Simulation summary

When PbSbO2At (Cmcm) is calculated with r2SCAN shifted to the HSE06 gap+SOC, the index of refraction for a-polarized light (589 nm) is 3.17, the index of refraction for b-polarized light (589 nm) is 2.99 and the refractive index n in the crystallographic c direction at λ = 589 nm is 3.36.
We ran r2SCAN+rVV10 shifted to the HSE06 gap on Tl2PaBr4Cl2 (C2/m) and found that its refractive index n at 49° from [100] (λ = 589 nm) is 1.97, its index of refraction for b-polarized light (589 nm) is 1.98 and its principal index of refraction at λ = 589 nm with vibration direction 11° from c is 2.01.